DFT results

## Mg5NiZn4 (110) (P4/mmm), 9.0 Å film
r2SCAN meta-GGA results
calculated band gap: 0.00 eV

## MnFeAl (I4mm)
HSE06 hybrid DFT results
calculated band gap: 0.00 eV

## arsenious oxide (P21), isolated sheet, 1 layer
r²SCAN+D3(BJ) results
E_form: -1.21 eV atom⁻¹

## SrPdSb (11-20) (P-6m2), 4.5 Å film
r²SCAN+D3(BJ)-ATM+SOC results
mean density of states in a window of roughly ±0.2 eV centred on EF: 0.943 states/eV per atom

## Ru3Pt (P63/mmc), Mn substituting for Ru, 8.33% Mn
DFT (PBEsol) results
mean density of states in a window of roughly ±0.4 eV centred on EF: 1.051 states/eV per atom
spin polarization near EF: 9.50 %
net magnetic moment of the simulation cell (spin only): 2.243 μB
largest atomic spin magnetic moment: 2.652 μB

## D022 MoNi3 (I4/mmm), neutral v_Ni center (site 1 of 2), 36-atom cell, Mo-rich
HSE06 hybrid DFT results
remark: doubtful: it includes the strain energy of another functional's geometry
E_form: 1.78 eV

## Cd3Zn4Te7 (R3m)
DFT (PBEsol) results
shear modulus (VRH average): 18.49 GPa
Young's modulus (Voigt–Reuss–Hill average): 48.85 GPa
elastic stiffness c11: 72.74 GPa
elastic stiffness c12: 31.72 GPa

## K2AuP (Cmcm), Pb_Au center, 1 in 8
HSE06 hybrid DFT results
calculated largest gap near EF: 0.510 eV
calculated E_LUMO − E_HOMO: 0.000 eV